Simulation summary

olivine-type SnCa2S4 by r²SCAN+rVV10 -> isochoric specific heat at 298 K 0.487 J/(g K)
Pb2PO4I (space group P2_1/c) by r2SCAN -> strongest infrared line 964 cm-1, strongest infrared line's intensity 1186 km/mol, total infrared intensity 5989 km/mol, highest polar longitudinal frequency 1088 cm-1
As2Te5 (space group C2/m), n-type conduction by r²SCAN+SOC (remark: The undoped crystal's own electrons and holes change the coefficient by 10 μV/K or more up to 10²⁰ per cm³ at 300 K, up to 10²⁰ at 600 K and up to 10²⁰ at 900 K, and the second set's often at heavier doping and lower temperature too. Those values, of which some even have their sign reversed, hang on the overlap, and on giving electrons and holes the same relaxation time. r2SCAN can close a real gap. HSE06 gives these bands no gap) -> highest power factor over relaxation time (300 K) 9.7 ×10¹⁰ W/(m K² s), highest power factor over relaxation time (600 K) 25 ×10¹⁰ W/(m K² s), highest power factor over relaxation time (900 K) 46 ×10¹⁰ W/(m K² s)
Th3P4-type La3Se4 by r2SCAN -> highest phonon energy 21 meV
Pb2GeSe4O12 (space group P2_1/c), temperature: 600 K by r2SCAN -> median free path (heat carriers) 12 nm, median speed (heat carriers) 1.8 km/s, median lifetime (heat carriers) 5.6 ps
tungsten digermanide (space group I4/mmm) by r2SCAN -> percent change of axes for 1 percent of volume (a) 0.34, percent change of axes for 1 percent of volume (c) 0.33
YAgF4 (space group P4/mmm), electrons by r²SCAN+SOC -> Seebeck coefficient at 900 K (doping 1e+18 per cm³) -566 μV/K, Seebeck coefficient at 900 K (doping 1e+19 per cm³) -369 μV/K, Seebeck coefficient at 900 K (doping 1e+20 per cm³) -182 μV/K
BeMgSe2 (space group Cm) by r2SCAN -> hole Frohlich coupling 1.13, hole polaron binding 59 meV, mean longitudinal polar phonon 51 meV